Calculated properties

monoclinic Cu₃Au₂Zn₂ (No. 12) by DFT (r2SCAN) -> Fermi-level density of states 0.26 per eV per atom
cubic TaWMo₂ (No. 225) by DFT (r2SCAN) -> ΔHf -0.1 eV atom⁻¹
tetragonal La₂Pd₄GaGe₃ (No. 115) by DFT (r2SCAN) -> CIELAB lightness 76, CIELAB a* 1, yellowness (b*) 11, CIELAB chroma C* 11
tetragonal Cu₂ICl (No. 122) by DFT (r2SCAN) -> Vzz at the Cu nucleus -0.84 ×10²¹ V/m², asymmetry parameter η of the Cu EFG tensor 0.17, magnitude of the Cu quadrupole coupling constant 4.45 MHz, highest pure quadrupole resonance frequency of copper 2.24 MHz, Vzz at the I nucleus -4.16 ×10²¹ V/m², asymmetry parameter η of the I EFG tensor 0.00
C15 NdMg₂ by DFT (r2SCAN) -> average Bader charge of Nd 0.78 e, average Bader charge of Mg -0.39 e
C15H9N3O2 (P-1) by r2SCAN+rVV10 -> ΔHf -0.1 eV atom⁻¹
tetragonal La₂AuSb₄ (No. 115) by r2SCAN+rVV10 -> ρλ product along the least favorable axis 93.9 ×10⁻¹⁶ Ω m²
rhombohedral Ta₇Mo (No. 166) by DFT (r2SCAN) -> reflectance (λ = 450 nm) 46 %, reflectance (λ = 550 nm) 45 %, reflectance (λ = 633 nm) 50 %, reflectance (λ = 650 nm) 52 %
monoclinic Sc₂Pd₃Cu₄ (No. 12) by DFT (r2SCAN) -> Sc 3d orbital occupancy per atom 1.9, normalized first moment of the occupied Sc 3d projected density of states about EF -2.69 eV, Pd 4d orbital occupancy per atom 9.4, normalized first moment of the occupied Pd 4d projected density of states about EF -3.38 eV, Cu 3d orbital occupancy per atom 9.7, normalized first moment of the occupied Cu 3d projected density of states about EF -2.86 eV
trigonal MgCu₂P₂ (No. 164) by DFT (r2SCAN) -> visible light transmittance of a 10 nm film 74 %, hyperbolic window width 0.42 eV, average interband contribution to Im(ε) in the 800–2500 nm range 21
triclinic Ge₅Si₁₁ (No. 1) by r2SCAN with spin–orbit coupling -> r2SCAN gap with SOC 0.70 eV
B2 ScMg (Pm-3m) by DFT (r2SCAN) -> unscreened free-carrier plasma energy ħω_p 4.09 eV, lowest plasmon frequency 11.79 eV, localized surface plasmon resonance quality factor −ε1/ε2 at 633 nm 0.18, total solar absorptance of an opaque surface 42 %, visible light transmittance of a 10 nm film 27 %, average interband contribution to Im(ε) in the 800–2500 nm range 21
triclinic Li₂Cr₃(P₂O₇)₂ (No. 2) by r2SCAN+U -> me* along [101̄] 5.3 m0, me* at 6° from b 16 m0
triclinic Na₄PdP₂S₈ (No. 2) by hybrid DFT (HSE06) -> calculated band gap 2.7 eV
(NF4)(BF4) (Pbcm) by r2SCAN+rVV10 -> magnitude of the N quadrupole coupling constant 0.050 MHz, highest pure quadrupole resonance frequency of nitrogen 0.039 MHz
tetragonal BaNi₂Sb₂ (No. 139) by DFT (r2SCAN) -> real part of the dielectric constant at a wavelength of 633 nm -1.4, absorptive part ε2 of the complex permittivity for 633 nm light 9.2